Computed values

orthorhombic Ni5ZrO4(BO3)2(120) surface (Pmc21) was studied in r2SCAN+U, where its IP equals 4.7 eV.

Within DFT-r2SCAN, triclinic Mg4GeN4(111) surface (P-1) is found to have an IP of 4.6 eV.